Simulation summary

Task: estimate the optB88-vdW//rev-vdW-DF2 result for H2 adsorbed on Al/Rh-terminated RhAl(110) precovered with 4.9 I per nm² (1.01 nm² cell) (remark: a rough estimate, and no saddle).
Answer: energy for the molecule to squeeze through the adlayer, with the gas-phase molecule as zero 0.40 eV

Task: estimate the optB88-vdW//rev-vdW-DF2 result for adsorbed SiH3Cl on Si-terminated NbSi2(10-12) carrying 6.5 pre-adsorbed Br per nm² (supercell area of 1.53 nm²) (remark: a rough estimate, and no saddle; the path's top lies elsewhere).
Answer: energy for the molecule to squeeze through the adlayer, with the gas-phase molecule as zero 0.53 eV

Q: What does optB88-vdW//rev-vdW-DF2 give for MoO2Br2 adsorbed on Si-terminated tetragonal MoSi2(112) precovered with 6.5 CH3 per nm² (supercell area of 1.24 nm²) (remark: the layer has a lower arrangement that the search missed; may include a further rebuilding of the surface; a rough estimate, and no saddle; the path's top lies elsewhere)?
A: The energy for the molecule to squeeze through the adlayer, with the gas-phase molecule as zero is 0.08 eV.

Q: What does r²SCAN+rVV10//rev-vdW-DF2 give for Ir(MeCp)(chd) adsorbed on Ir(211) precovered with 7.7 NH per nm² (1.82 nm² cell, chd: 1,3-cyclohexadiene) (remark: a rough estimate, and no saddle; the path's top lies elsewhere)?
A: The energy for the molecule to squeeze through the adlayer, with the gas-phase molecule as zero is 0.36 eV.